DFT results

According to transition-state theory on rev-vdW-DF2//r²SCAN+rVV10, the reaction OH* + EtOH → OEt* + H2O (EtOH = ethanol) on a-SiO2 (4.1 OH/nm²) (1.45 nm² cell, gas at 10 Pa) (remark: this method missed its lab check on sticking probabilities; a higher saddle may lie on the way; one patch of a glass that a learned potential made; the saddle covers only part of the step; the slab has a lower form) has an Arrhenius activation energy at 250 °C, relative to the adsorbed state of 1.18 eV, a log10(k/s⁻¹) from the adsorbed state at 250 °C of 0.1, a log10 of the backward rate constant (s⁻¹) at 250 °C of 6.0 and a log10 γ (γ = reaction probability per collision) at 250 °C of -8.5.